{"formula": "Al7NbO48Ta16", "sg": "Fmmm, #69", "xc": "DFT (r2SCAN)", "maximum on-site magnetic moment [Bohr magnetons]": 0.48, "μ_0M_s [T]": 0.06}
{"formula": "CIn2V2", "sg": "P-3m1, #164", "xc": "DFT (r2SCAN)", "maximum on-site magnetic moment [Bohr magnetons]": 0.79, "μ_0M_s [T]": 0.00, "absolute spin polarisation at the Fermi level [%]": 0.00, "ferromagnetic stabilization energy relative to the lowest competing magnetic order [meV per magnetic atom]": -30}
{"formula": "La6MoSb2", "sg": "P-62m, #189", "xc": "DFT (r2SCAN)", "maximum on-site magnetic moment [Bohr magnetons]": 0.82, "μ_0M_s [T]": 0.11, "absolute spin polarisation at the Fermi level [%]": 45}
{"formula": "NiMnF8", "sg": "P2/c", "xc": "r2SCAN+rVV10", "maximum on-site magnetic moment [Bohr magnetons]": 2.25, "μ_0M_s [T]": 0.00, "ferromagnetic stabilization energy relative to the lowest competing magnetic order [meV per magnetic atom]": -2}
{"formula": "Ag2CrGe8Te11", "sg": "P1, #1", "xc": "DFT (r2SCAN)", "maximum on-site magnetic moment [Bohr magnetons]": 3.31, "μ_0M_s [T]": 0.05, "absolute spin polarisation at the Fermi level [%]": 12, "ferromagnetic stabilization energy relative to the lowest competing magnetic order [meV per magnetic atom]": 12}
{"formula": "CCu6Ge5O18", "sg": "P1, #1", "xc": "r2SCANh", "maximum on-site magnetic moment [Bohr magnetons]": 0.72, "μ_0M_s [T]": 0.00, "ferromagnetic stabilization energy relative to the lowest competing magnetic order [meV per magnetic atom]": -22}
{"formula": "Ag6Au2MgNi8Pt19", "sg": "P-3m1, #164", "xc": "DFT (r2SCAN)", "remark": "the magnetic order is undecided", "maximum on-site magnetic moment [Bohr magnetons]": 1.15, "μ_0M_s [T]": 0.00, "absolute spin polarisation at the Fermi level [%]": 0.00, "ferromagnetic stabilization energy relative to the lowest competing magnetic order [meV per magnetic atom]": -2}
{"formula": "Zr12Co15Al32", "sg": "P4/mmm", "xc": "DFT (r2SCAN)", "maximum on-site magnetic moment [Bohr magnetons]": 1.12, "μ_0M_s [T]": 0.12, "absolute spin polarisation at the Fermi level [%]": 34}
{"formula": "CoNi2OsIr4Pt2", "sg": "P4/mmm", "xc": "DFT (r2SCAN)", "remark": "the magnetic order is undecided", "maximum on-site magnetic moment [Bohr magnetons]": 2.21, "μ_0M_s [T]": 0.00, "absolute spin polarisation at the Fermi level [%]": 0.00, "ferromagnetic stabilization energy relative to the lowest competing magnetic order [meV per magnetic atom]": -11}
{"formula": "CoMnTi", "sg": "Imma, #74", "xc": "DFT (r2SCAN)", "maximum on-site magnetic moment [Bohr magnetons]": 2.98, "μ_0M_s [T]": 0.87, "absolute spin polarisation at the Fermi level [%]": 7, "ferromagnetic stabilization energy relative to the lowest competing magnetic order [meV per magnetic atom]": 115}
{"formula": "Cr7O12Rb3", "sg": "C2/m, #12", "xc": "DFT (r2SCAN)", "maximum on-site magnetic moment [Bohr magnetons]": 2.42, "μ_0M_s [T]": 0.00, "ferromagnetic stabilization energy relative to the lowest competing magnetic order [meV per magnetic atom]": -81}
{"formula": "Mg11V10O21", "sg": "P-3m1", "xc": "DFT (r2SCAN)", "maximum on-site magnetic moment [Bohr magnetons]": 2.13, "μ_0M_s [T]": 0.00, "ferromagnetic stabilization energy relative to the lowest competing magnetic order [meV per magnetic atom]": -320}